{"compound": "bare Ru(0001)", "system": "band of the wag of CH2 bonded to C and two Ru (mixed with the twist of CH2 bonded to C and two Ru; the higher in wavenumber of 2 such; one mode per cell) at the reacting site after the step Et* → CH2=CH2* + H* (earlier: Et is adsorbed alone), 1.0 nm² cell", "method": "r²SCAN+rVV10", "remark": "the product may have lower forms", "share of the named motion in the band [%]": 63}